Computed values

BiGa2S4 [P4/nnc], Br on S's site / DD-RSH-CAM / (1−/1+) transition level above the valence band: 2.57 eV / (1−/1+) transition level below the conduction band: 1.09 eV
HfZrO4 [Pc], (Al_Zr + Sr_Hf) complex, modeled as an ordered alloy / r2SCAN meta-GGA (remark: the host may rearrange around Al_Zr–Sr_Hf(-1)) / (3−/1−) transition level above the valence band: 0.97 eV
AgNiSbS3 [P2_12_12_1], F_S center, crystallographic site 4a located at 0.16, 0.12, 0.91 / HSE06 hybrid DFT / (0/1+) donor level above the valence band: 0.72 eV / donor ionization energy (0/1+): 1.00 eV / acceptor ionization energy (1−/0): 1.52 eV / (1−/0) acceptor level below the conduction band: 0.20 eV
scheelite LuNbO4 [I4_1/a], Nb_i center / DD-RSH-CAM / acceptor ionization energy (1−/0): 5.25 eV / (1−/0) acceptor level below the conduction band: 1.21 eV